Task: estimate the r2SCAN molecular dynamics result for the recoil ejection of MoH from the surface of H/Mo(110) at a coverage of 7.2 atoms/nm² (MoH incl. shared ligands, outward surface-normal recoil of 8.089 eV (one trajectory), 10 Mo-Mo, 1 Mo-H, 2 H-Mo surface bonds, Mo 1.11 Å below the top atom, 0.84 nm² cell, 0 K, fragment: kicked atoms plus attached ligands, detached ones removed).
Answer: rise of the departing fragment at 145.93 fs 3.50 Å and rise of the departing fragment at 196.18 fs 4.01 Å

Task: estimate the r2SCAN molecular dynamics result for the recoil ejection of CuN from the surface of N/Cu(111) at a coverage of 4.6 atoms/nm² (CuN incl. shared ligands, outward surface-normal recoil of 8.228 eV (one trajectory), 8 Cu-Cu, 1 Cu-N, 3 N-Cu surface bonds, Cu 0.27 Å below the top atom, 0.66 nm² cell, 0 K, fragment: kicked atoms plus attached ligands, detached ones removed).
Answer: rise of the departing fragment at 148.95 fs 3.51 Å, rise of the departing fragment at 174.22 fs 4.52 Å and rise of the departing fragment at 177.02 fs 4.56 Å